WC gives the MnP-type PtGe (110) surface (film thickness 4.7 Å) a near-Fermi-level density of states (DOS, window half-width ≈ 0.2 eV) of 0.412 states/eV per atom.
GGA-PBEsol gives Ga₂IrSr₂ [No. 12] a near-Fermi-level density of states (DOS, window half-width ≈ 0.2 eV) of 0.617 states/eV per atom, a polycrystalline shear modulus in the Voigt-Reuss-Hill approximation of 18.63 GPa, a Hill-averaged Young's modulus of 49.44 GPa, a νH of 0.327, a vL (polycrystal) of 3.269 km s⁻¹ and a polycrystalline transverse sound velocity of 1.657 km s⁻¹.
rVV10 gives a (11-20)-oriented film of CuO₂Br (thickness: approx. 9 Å, indexing: ordered cell, substitution: Ag for outermost Cu) a near-Fermi-level density of states (DOS, window half-width ≈ 0.2 eV) of 0.692 states/eV per atom.
PBEsol+SOC gives the (010) surface of CoMnS3 [P21/m] (6.5 Å film) (remark: doubtful) a near-Fermi-level density of states (DOS, window half-width ≈ 0.2 eV) of 0.714 states/eV per atom, a highest spin moment of any atom of 1.823 μB and a maximum magnitude of the site-projected orbital moment of 0.012 μB.
GGA-PBEsol predicts that the Ti₆C₃N₂ (110) surface [No. 12] (film thickness 13.0 Å) has a near-Fermi-level density of states (DOS, window half-width ≈ 0.2 eV) of 0.467 states/eV per atom.
r2SCAN meta-GGA gives the Zn₂Zr₃O (001) surface [No. 213] (film thickness 5.4 Å) a near-Fermi-level density of states (DOS, window half-width ≈ 0.2 eV) of 0.749 states/eV per atom.
mBEEF gives the Ag₃Pd₂Mg₃ (10-10) surface [No. 189] (film thickness 6.3 Å) (remark: doubtful) a near-Fermi-level density of states (DOS, window half-width ≈ 0.2 eV) of 0.329 states/eV per atom.
HSE06 hybrid DFT gives the In₃AuTi₄ (110) surface [No. 123] (film thickness 6.2 Å) a near-Fermi-level density of states (DOS, window half-width ≈ 0.2 eV) of 0.733 states/eV per atom.